First-principles data

| Crystal | Case | Theory | Remark | ⁶⁷Zn NMR quadrupolar coupling parameter C_Q [MHz] |
|---|---|---|---|---|
| amorphous InGaZnO4 of low density (5.24 g/cm³) | Zn atom (bonded to 4 O at 1.92 to 2.20 Å), defect-free, quenched sample 8 | LAK on r²SCAN geometries | such values missed their lab check; a learned potential made the glass | 38.5 |
| a-InZnO (In:Zn = 1:3) | Zn atom (bonded to 4 O at 1.93 to 2.05 Å), defect-free, quenched sample 2 | HSE06 on r²SCAN geometries | such values missed their lab check; a learned potential made the glass | 18.8 |
| amorphous In-Ga-Zn-O (In:Ga:Zn = 1:1:4) | Zn atom (bonded to 4 O at 1.87 to 2.13 Å) (the lower in coupling of 2 such), defect-free, quenched sample 2 | r²SCAN with semicore states | such values missed their lab check; a learned potential made the glass | -32.0 |